According to r2SCAN+rVV10, Co_Zn in LiNbO3-type zinc metagermanate (1/8 substitution) has a net μ_spin per cell of 3 Bohr magnetons and a largest on-site spin moment of 2.514 Bohr magnetons.
According to GGA-PBEsol, Ge_Al in TaIrCoAl in R3m (1/8 substitution) (remark: doubtful) has a net μ_spin per cell of 0.100 Bohr magnetons and a largest on-site spin moment of 1.265 Bohr magnetons.
At the HSE06 hybrid DFT level, Sb_Zn in wolframite-type zinc tungsten oxide (1/4 substitution) shows a net μ_spin per cell of 1 Bohr magnetons and a largest on-site spin moment of 0.173 Bohr magnetons.
According to HSE06 hybrid DFT, indium-site erbium (site 2 of 2) in indium aluminum nitride In₂Al₃N₅ in R3m, #160 (1 in 6) has a net μ_spin per cell of 3 Bohr magnetons and a largest on-site spin moment of 2.966 Bohr magnetons.
According to GGA-PBEsol, Ta_Te in tellurium(VI) oxide (TeO3) in R-3c (1/8 substitution) (remark: doubtful) has a net μ_spin per cell of 0.387 Bohr magnetons and a largest on-site spin moment of 0.020 Bohr magnetons.
According to BLYP, neutral v_Ga (site 5 of 5) in InGa5Sb6 in P3m1 (36 atoms per supercell) (remark: doubtful: the moment doesn't fit the electron count, so bands are partly filled on this k-mesh) has a net μ_spin per cell of 0.557 Bohr magnetons and a largest on-site spin moment of 0.052 Bohr magnetons.
At the r2SCAN+D3(BJ) level, a neutral La vacancy (site 1 of 2) in La2Y3LuO9 in P3m1 (45-atom cell) shows a net μ_spin per cell of 3 Bohr magnetons and a largest on-site spin moment of 0.414 Bohr magnetons.
According to r2SCAN+rVV10, Zr_Bi in a sheet of MgBi2Te4 (1/8 substitution) (remark: doubtful) has a net μ_spin per cell of 0.932 Bohr magnetons.